Calculated properties

We ran DFT-LDA on neutral interstitial Al in intermetallic SrCaZr₂Al₈ (Cm) (36-atom supercell) and found that its near-Fermi-level density of states (DOS, window half-width ≈ 0.4 eV) is 0.428 states/eV per atom.
When Ag2 Cu2 Ni8 Sb1 Sn3 (I4/mmm) is calculated with DFT (PBEsol), the E_form is -0.1 eV atom⁻¹.